Simulation summary

Crystal & Space group & System & Method & Remark & Result \\
\hline
Fe-Ni compound Fe$_2$Ni & P-3m1 & - & GGA-PBE & - & near-Fermi-level density of states (DOS, window half-width ≈ 0.2 eV) 1.220 states/eV per atom; mean Fermi velocity ⟨v$_F$⟩ 2.674 10⁵ m/s; spin polarization P close to the Fermi level -67.79 %; maximum site-projected spin moment 2.545 μ_B \\
Co-Ni-Cu compound CoNiCu & P3m1 & - & GGA-PBEsol & - & near-Fermi-level density of states (DOS, window half-width ≈ 0.2 eV) 1.041 states/eV per atom; mean Fermi velocity ⟨v$_F$⟩ 3.120 10⁵ m/s; spin polarization P close to the Fermi level -67.33 %; maximum site-projected spin moment 1.701 μ_B \\
β-SrSi$_2$(110) slab & - & slab thickness = 4.7 Å & r²SCAN & - & near-Fermi-level density of states (DOS, window half-width ≈ 0.2 eV) 0.360 states/eV per atom \\
CoNiB & Fmmm & (110) surface, 3.6 Å film & GGA-PBE & - & near-Fermi-level density of states (DOS, window half-width ≈ 0.2 eV) 1.061 states/eV per atom; spin polarization P close to the Fermi level -57.14 %; maximum site-projected spin moment 1.270 μ_B \\
gamma-TiCu & P4/nmm & (001) surface, 5.9 Å film & GGA-PBE & - & near-Fermi-level density of states (DOS, window half-width ≈ 0.2 eV) 2.384 states/eV per atom \\
Ga3AsSb2 & P3m1 & - & r2SCAN+D4 & doubtful & near-Fermi-level density of states (DOS, window half-width ≈ 0.2 eV) 0.022 states/eV per atom \\
Si$_2$C$_3$ & - & (001) slab, approximately 8 Å thick, with Sn on the outermost Si sites & GGA-PBEsol & - & near-Fermi-level density of states (DOS, window half-width ≈ 0.2 eV) 0.206 states/eV per atom \\
Ti$_4$CN$_3$(010) slab & C2/m & slab thickness = 4.5 Å & GGA-PBEsol & doubtful & near-Fermi-level density of states (DOS, window half-width ≈ 0.2 eV) 0.395 states/eV per atom \\
Ni & - & (111) slab, approximately 10 Å thick, with Au on the outermost Ni sites & GGA-PBE & - & near-Fermi-level density of states (DOS, window half-width ≈ 0.2 eV) 1.209 states/eV per atom; spin polarization P close to the Fermi level -72.39 %; maximum site-projected spin moment 0.728 μ_B \\
HfTiN & Cmmm & (100) surface, 13.9 Å film & DFT-LDA & - & near-Fermi-level density of states (DOS, window half-width ≈ 0.2 eV) 0.602 states/eV per atom \\
strontium titanium niobium oxide (Sr$_2$TiNbO$_6$) & I4/m & (100) surface, slab thickness = 5.6 Å & GGA-PBE & - & near-Fermi-level density of states (DOS, window half-width ≈ 0.2 eV) 0.437 states/eV per atom \\
Nb-Cr-Fe compound Nb$_2$CrFe & P4/mmm & (110) surface, slab thickness = 6.5 Å & GGA-PBEsol & - & near-Fermi-level density of states (DOS, window half-width ≈ 0.2 eV) 0.966 states/eV per atom; spin polarization P close to the Fermi level -36.33 %; maximum site-projected spin moment 1.425 μ_B \\
delta-WN(11-20) slab & P-6m2 & slab thickness = 5.7 Å & rev-vdW-DF2 & - & near-Fermi-level density of states (DOS, window half-width ≈ 0.2 eV) 0.338 states/eV per atom \\
D022 VAl$_3$(100) slab & - & slab thickness = 9.4 Å & PW91 & - & near-Fermi-level density of states (DOS, window half-width ≈ 0.2 eV) 0.637 states/eV per atom \\
V2CO2 & I-4m2 & sheet, 3 layers & DFT-LDA & - & near-Fermi-level density of states (DOS, window half-width ≈ 0.2 eV) 0.825 states/eV per atom; spin polarization P close to the Fermi level 33.57 %; maximum site-projected spin moment 0.234 μ_B \\
L11 NiCu & R-3m & (10-10) surface, 5.7 Å film & optB88-vdW & - & near-Fermi-level density of states (DOS, window half-width ≈ 0.2 eV) 1.325 states/eV per atom \\